[r2SCAN+U] triclinic Y₁₆CrMo₁₅O₄₈ in #2, (112) face: surface energy σ = 1.61 J m⁻²
[r2SCAN+rVV10] KAg2Te2 in P21/m, (012) surface: surface energy σ = 0.40 J m⁻²